| formula | space group | system | theory | remark | result |
|---|---|---|---|---|---|
| BaCu2O2 | I4_1/amd | Hf(Cu), 1 of 12 replaced | DFT-r2SCAN | - | energy of substitution 0.17 eV |
| Y10In3Te3 | P-62m | Te(Y)⁰ (next to 3 In, 2 Te and 10 Y), periodic cell with 32 atoms | r2SCAN+D3(BJ)-ATM | - | DOS near E_F (about ±0.4 eV) 0.761 states/eV per atom |
| RhCo6Ni2Al3 | Fmmm | V(Al)⁰ (next to 8 Co, 3 Ni and 1 Rh), 36-atom simulation cell, with respect to the elemental phases | DFT-r2SCAN | doubtful: the cells may differ in a second way, such as a distortion that only some of them made, so their differences needn't come from the stated change | defect formation energy 2.56 eV |
| dihafnium silicide (Hf2Si) | I4/mcm | Cu(Hf), doped with 6.25% copper | DFT-PBEsol | - | DOS near E_F (about ±0.4 eV) 0.594 states/eV per atom |